r²SCAN predicts that an interstitial oxygen atom in w-AlN (total magnetic moment 1 μB for q = +1 and 0 μB for q = 0) (remark: the same atoms are lower as another defect; other motions may carry the capture; from an extrapolated curve; such barriers missed their lab check, and real ones can be far lower) has a Marcus-theory energy barrier to electron capture, initial charge +1 of 2.01 eV.
r²SCAN gives an O atom (bonded to 2 In and 1 Ga; 3.57 Å from the defect) at interstitial H (charge -1; as H on metal; nearest metals Ga at 1.7 Å, In at 2.1 Å, In at 2.1 Å, In at 2.9 Å and Ga at 3.2 Å) in amorphous In-Ga-Zn-O (In:Ga:Zn = 3:2:1) (remark: such values missed their lab check; a learned potential made the glass; usually not the lowest form at this charge) a C_Q(¹⁷O) of 5.23 MHz and an EFG asymmetry parameter η of 0.42.
r2SCAN ΔSCF on HSE06 geometries gives a Si atom (bonded to 1 O at 1.64 Å and 3 N at 1.75 to 1.78 Å; 3.6 Å from the defect's centre; 1.6 Å into the amorphous Si3N4 from the interface) at an N vacancy with added Cl (charge +2; 1.9 Å into the amorphous SiO2 from the interface) in a stack of SiO₂-covered Si₃N₄ (remark: atoms' shifts narrowly missed their lab check; one small model of the interface; atoms move off their sites; the frozen core made Si's shifts 12% too large in test molecules) a Si 2p chemical shift from the average binding energy in the bulk-like region of the amorphous Si₃N₄ in the absence of the defect of 1.99 eV.
RPBE//r2SCAN+rVV10 predicts that the etch step Br2(g) → 2 Br (each on 1 Cu), with the surface's Cu-Cu formed, and Cu-Cu and Cu-Cu parted (Br2 breaking its Br-Br bond) on clean Cu₂O(111) (computational cell spanning 1.24 nm² in the surface plane) (remark: not checked against measurements; the surface is metastable, as it has a lower form) has an energy of the product state with respect to the non-interacting reactants of -2.68 eV.
PBEsol ΔSCF on r2SCAN+rVV10 geometries gives a surface Hf atom (bonded to 6 O, and to F of the adsorbate; 1.5 Å below the adsorbate-free surface's top heavy atom) beside reacted SiMe3F (split into C3H9Si (on O) and F (on Hf)) on surface-hydroxylated m-HfO₂(1̄11) (2.3 OH_t and 2.3 OH_br per nm²) (at a coverage of 0.76/nm²) (remark: its lab check passed, but had no case like this; other products may be lower; less sure for a transition metal in a compound) an E_B(Hf 4f7/2) − E_B(substrate Hf 4f7/2) of 0.12 eV.
LAK on r2SCAN geometries predicts that an O atom (bonded to 1 In and 2 Ga; 2.96 Å from the defect) at an O vacancy (charge 0; the missing O was bonded to 3 Ga; nearest metals Ga at 1.4 Å, Ga at 1.7 Å, Ga at 2.8 Å, Ga at 3.1 Å and Ga at 3.3 Å) in amorphous In-Ga oxide (In:Ga = 1:5) (remark: such values missed their lab check; a learned potential made the glass; includes a lasting rearrangement of the glass) has a C_Q(¹⁷O) of 6.27 MHz.
r2SCAN on HSE06 geometries predicts that manganese substituting for gallium next to a nitrogen vacancy defect in wurtzite GaN (space group #186) (charge -1, spin 2, about C1 symmetry, nucleus: N with 4 Ga at 1.94 to 1.95 Å, 4.31 Å from the atom with the most spin) (remark: may be spin-contaminated; in a test radical the isotropic part was over 25% off the all-electron value) has an isotropic hyperfine parameter A_iso of ¹⁴N of -3.22 MHz and a dipolar hyperfine coupling T of ¹⁴N (A∥ = A_iso + 2T) of -0.24 MHz.
HSE06 on r2SCAN geometries predicts that a single interstitial Ag atom in a-GeSe₂ (charge q = +1, E_F − E_VBM = E_g/2, mean of the per-cell minimum-energy sites) (remark: not checked against measurements; a learned potential made the glass; the guest binds to a flaw of the glass in some cells; the glass settled further in some cells) has a formation energy with μ_Ag set to the energy of an isolated Ag atom of -2.30 eV.
HSE06 on r2SCAN geometries predicts that an O atom (bonded to 1 Ga and 2 Zn at 1.81 to 1.95 Å) in amorphous Ga-Zn oxide (Ga:Zn = 1:5) (defect-free, quenched sample 6) (remark: such values missed their lab check; a learned potential made the glass) has a C_Q(¹⁷O) of 4.78 MHz.
r2SCAN on HSE06 geometries gives gold substituting for titanium in tetragonal SrTiO₃ (charge -2, spin 1/2, about C1 symmetry, nucleus: O with 1 Ti at 1.75 Å, 1 Au at 2.31 Å and 3 Sr at 2.45 to 3.08 Å, 2.31 Å from the atom with the most spin) (remark: this charge is never the stable one; some of the distortion may be the host's own; in a test radical the isotropic part was over 25% off the all-electron value) a ¹⁷O isotropic hyperfine coupling constant of 7.36 MHz and an A_dip(¹⁷O) (A∥ = A_iso + 2A_dip) of -0.41 MHz.
r2SCAN molecular dynamics predicts that one impact of a neutral 35 eV Ar atom on rearranged form of amorphous Si3N4 with NH2 and NH (incident along the normal, on a line that passes 1.12 Å from N 4.2 Å below the top and 0.41 Å from Si 5.2 Å below the top, slab at 0 K, depths below the host's highest atom, negative above it) (remark: one trajectory, not a mean; a learned potential made the glass) has a slab kinetic energy at 256.9 fs of 9.46 eV and a slab kinetic energy at 297.4 fs of 7.30 eV.
ωB97M-V/C-PCM//B3LYP-D4 gives Si–Si bond cleavage in the SiGe cluster model SiF₃-Si(SiH₃)(GeH₃)₂ by HF₂⁻ in aqueous solution (3 additional explicit water molecules, 1 M etchant, associative mechanism) (remark: this method missed its lab check; the vibrations don't confirm a saddle) a ΔG_rel(TS3) vs. separated reactants, Si-Si dissociation, 25 °C of 28.8 kJ/mol.
r²SCAN predicts that magnesium substituting for silicon next to an interstitial sodium atom in alpha-quartz SiO₂ (net charge -1 e) has an average Bader charge of 2 Si atoms 4.1 Å from the defect center of 3.24 e and a Bader atomic charge at a single O site (distance to defect centre: 4.4 Å) of -1.63 e.
HSE06 ΔSCF on r2SCAN+rVV10 geometries predicts that a surface Ga atom (bonded to 3 O, and to Cl of the adsorbate; 0.2 Å below the adsorbate-free surface's top heavy atom) beside intact adsorbed HfCl4 on clean (010) surface of β-Ga₂O₃ (at a coverage of 0.73/nm²) (remark: its lab check passed, but had no case like this; the surface is metastable, as it has a lower form; at best metastable, as a reacted form is lower; a bond of the surface opens) has an E_B(Ga 2p3/2) − E_B(substrate Ga 2p3/2) of 0.25 eV.
GGA-PBEsol gives an open-type step running in the [112̄] direction on the (111) facet with titanium termination of cubic titanium nitride (TiN) (space group #225) (monolayer-high unreconstructed step from the (7 11 9) vicinal surface, terrace width 13.4 Å, most stable edge termination in PBEsol for μ midway between the elemental limits, lowest-coordinated edge atom Ti (CN 3), N excess of 1 per step period over bulk plus terraces) (remark: the same calculation in r2SCAN+rVV10 missed its lab check; the unreconstructed terrace may be unstable against steps) a step energy per repeat unit at the midpoint of the pure-element chemical potential limits of -963 meV, a step energy per unit length at chemical potentials midway between the pure-element limits of -186.7 meV/Å, a step formation energy per period in the Ti-rich limit (μ_Ti of pure Ti) of 981 meV and a step formation energy per period in the N-rich limit (μ_N of pure N) of -2906 meV.
r2SCAN+rVV10 predicts that a single Bi adatom at an A step (with a square microfacet) of Al(111) (remark: this method missed its lab check on barriers) has a diffusion barrier for hops on the terrace above the step of 0.176 eV, a hop barrier for an adatom attached at the step's foot, moving along the step of 0.361 eV, a hopping barrier for interlayer transport down the step, measured from the upper-edge site of 0.453 eV, a Schwoebel barrier for hopping over the step edge (descent saddle less terrace saddle) of 0.227 eV, an exchange barrier for interlayer transport down the step, measured from the upper-edge site of 0.452 eV and an Ehrlich–Schwoebel barrier for exchange (step-descent saddle energy minus terrace saddle energy) of 0.226 eV.
RPBE//rev-vdW-DF2 gives the reaction Ni(tmeda)Cl2* → NiCl2* + tmeda* on Al/Ni-terminated NiAl(110) precovered with 5.5 C2H5 per nm² (1.64 nm² cell, tmeda: tetramethylethylenediamine) (remark: the layer has a lower arrangement that the search missed; the search may have missed a lower arrangement of the layer; DFT didn't follow the whole path; may be bound too weakly, as this method favours another spin; the reactant is unbound in this method, so this means little) an activation energy from the adsorbed reactant of 0.54 eV.
HSE06 on r2SCAN geometries predicts that a Zn atom (bonded to 3 O; to 4 O without the defect; 1.66 Å from the defect) at an O vacancy with one H 2.6 Å away (charge -1; as H on metal; the missing O was bonded to 2 In and 1 Zn; the metals nearest to the vacant site are Zn at 1.7 Å, In at 1.7 Å, In at 1.9 Å, In at 3.2 Å and Zn at 3.7 Å) in amorphous In-Zn mixed oxide with a molar In-to-Zn ratio of 1:2 (remark: such values missed their lab check; a learned potential made the glass; metals trap two of the electrons, and in HSE06 such forms are almost never as stable as charge +1) has a ⁶⁷Zn quadrupolar coupling constant C_Q of -9.5 MHz.
r2SCAN on r2SCAN+rVV10 geometries predicts that a surface W atom (bonded to 10 W, and to Cl and Ti of the adsorbate; 0.1 Å above the adsorbate-free surface's top heavy atom; one of 2 alike) beside the adsorbed product of the step TiCl2* → TiCl* + Cl* (earlier: TiCl4 dissociates at its bond to Cl, then the fragment gives Cl to the face) on bare W(110) (coverage 0.88 per nm²) (remark: the product may have lower forms) has a Bader atomic charge q(W) in the electronic ground state of 0.10 e and a Bader charge on W in the core-hole state, including the charge of the hole of -0.50 e.
one-shot HSE06 on r2SCAN+rVV10 orbitals and geometries predicts that a substrate-free Hf₀.₅Zr₀.₅O₂ film with a thickness of 6 cation layers, cut parallel to the (001) plane of the polar Pca21 crystal (polar along c, Hf and Zr alternating plane by plane, 1×2 supercell, 2 OH⁻ added to the positive end and 2 H⁺ added to the negative end of the polarization, 2 Lu replacing Hf and 1 missing O per 53 Å² cell, dopants placed in the outermost cation layer at the positive end) (remark: the same calculation in r2SCAN+rVV10 missed its lab check; includes a lasting rearrangement of the host; includes a rearrangement of a face with the dopants in the middle) has a Lu segregation energy relative to the film center, negative when favorable of -0.005 eV per Lu.
r2SCAN ΔSCF predicts that calcium substituting for aluminum next to an oxygen vacancy defect in α-Al₂O₃ (space group #167) (charge +1, atom: Al with 5 O at 1.74 to 1.96 Å, 2.1 Å from the defect) (remark: such values missed their lab check, which had only other elements) has an Al 2p core-electron binding energy shift (ΔCEBE) relative to the pristine lattice of 0.77 eV, an initial-state contribution to the Al 2p core-level shift relative to the perfect crystal of 0.77 eV and a final-state contribution to the Al 2p core-level shift relative to the perfect crystal of 0.00 eV.
r2SCAN+rVV10//rev-vdW-DF2 predicts that the reaction SiF2N(CH3)2* → SiFN(CH3)2* + F* on Si-terminated HfSi(210) (axes b < c < a) (remark: the same calculation in rev-vdW-DF2 missed its lab check) has an activation energy from the adsorbed reactant of 0.39 eV.
r2SCAN+rVV10 predicts that the reaction O-BCl2* + H2O → O-BCl(OH)* + HCl (co-reactant's ligand exchange; following O-H* + BCl3 → O-BCl2* + HCl; the grafted B is bonded to one O and one OH of the surface) on amorphous InGaZnO₄ with 6.9×10¹⁴ OH/cm² (cell cross-section 1.16 nm² parallel to the surface) (remark: not checked against measurements; one patch of a glass that a learned potential made; the starting surface has a lower form) has a reaction energy for the lowest-energy site found, between separated reactants and separated products of -0.34 eV.
optB86b-vdW on r2SCAN geometries gives an interstitial palladium atom in orthorhombic rhodium silicide (RhSi) (space group #62) (remark: not checked against measurements; it pushes an atom of Rh off its site) a Pd defect formation energy (reference: elemental bulk Pd) of 2.63 eV.
r2SCAN+rVV10 gives a substrate-free Hf₀.₅Zr₀.₅O₂ film with a thickness of 8 cation layers, cut parallel to the (101) plane of the polar Pca21 crystal (polarization along the c axis, alternating Hf/Zr layers, per 37 Å² surface cell: 3 adsorbed H₂O per side, 1 H⁺ moved from the positive to the negative side) (remark: not checked against measurements) a specific surface energy (mean of both faces, relative to the crystal and free H2O at 0 K) of -0.10 J m-2 and a relative energy ΔE taking the bulk m-phase (P21/c) and isolated H₂O at 0 K as zero of 10.3 meV per cation.
r2SCAN+rVV10 gives an individual Ga atom on the (111) surface of Cu a d_min(adatom–Cu) at the lowest-energy adsorption site of 2.46 Å, a perpendicular height over the clean surface's highest atom, in the most favorable site of 1.95 Å, a Bader charge at the preferred adsorption site of 0.31 e, an adatom local spin magnetic moment, magnitude, by Hirshfeld analysis at the energetically most favourable site of 0.00 μ_B and a relative energy of the hcp site with respect to the fcc site of 0.026 eV.
r²SCAN predicts that an interstitial nitrogen atom in orthorhombic lead zirconium oxide (PbZrO₃) (space group #55) has a d_NN(N–O) at q = +5 of 1.35 Å, a d_NN(N–O) at q = +3 of 1.29 Å, a d_NN(N–O) at q = 0 of 1.38 Å and a d_NN(N–O) at q = -1 of 1.48 Å.
rev-vdW-DF2 predicts that the formation of CH₂CH₂OH* and H* from CH₃CH₂OH* on the Mo(110) slab with Cp preadsorbed at a surface density of 2.3 nm⁻² (1.75 nm² of surface per periodic cell) (remark: this method missed its lab check on clean surfaces' barriers) has an activation energy from the adsorbed reactant of 0.81 eV and an activation barrier for the back reaction starting from separately adsorbed products of 1.17 eV.
rev-vdW-DF2 predicts that the reaction Ru(C2H5)Cp(CO)2* → Ru(cyclo[CCHCHCHCH])(C2H5)(CO)2* + H* on Ru(10-15) precovered with 4.1 C2H5 per nm² (1.69 nm² cell) (remark: this method missed its lab check on clean surfaces' barriers; the barrier may be far too high, as the path may not begin at the reactant's lowest pose; it binds differently on the clean surface) has a ΔΔE_TS (covered − clean, each vs. gas phase) of 1.77 eV.
r2SCAN+rVV10//rev-vdW-DF2 gives the reaction 5 MoH2Cp2(g) + 3 SiH3N(CH3)2(g) → Mo5Si3(s) + 10 CpH(g) + 3 CH3NCH2(g) + 6 H2(g) (remark: this method missed its lab check, putting depositions too far uphill) a ΔE_elec of reaction of 2.83 eV, a Gibbs free energy of reaction at 200 °C and 1 bar partial pressure of each gas of -5.25 eV, a Gibbs free energy of reaction at 300 °C and 1 bar partial pressure of each gas of -6.86 eV and a Gibbs free energy of reaction at 400 °C and 1 bar partial pressure of each gas of -8.44 eV.
PBEsol on HSE06 geometries gives nitrogen substituting for oxygen next to an interstitial fluorine atom in monoclinic ZrO₂ (space group #14) (charge -1, spin 1/2, on the O site with 3 Zr at a mean 2.09 Å, about C1 symmetry, nucleus: F with 1 N at 2.16 Å, 3 Zr at 2.23 to 2.54 Å and 3 O at 2.36 to 2.47 Å, part of the defect, 2.16 Å from the atom with the most spin) (remark: this charge is never the stable one) a Voronoi spin population of the atom of 0.095 electrons.
r²SCAN predicts that chlorine substituting for selenium next to a tungsten vacancy defect in 2H-WSe₂ (2H polytype, at the measured lattice, charge 0, C1 but nearly Cs symmetry, atom: the defect's Cl, with 2 W as neighbours) (remark: the ground state's spin is unsure) has an Einstein wavenumber ν̃_E in the stiffest direction with the remaining atoms held fixed of 285 cm^-1, a single-atom vibrational frequency along the axis of intermediate stiffness with all other atoms frozen of 274 cm^-1 and a ν̃_E (softest axis, all other atoms fixed) of 192 cm^-1.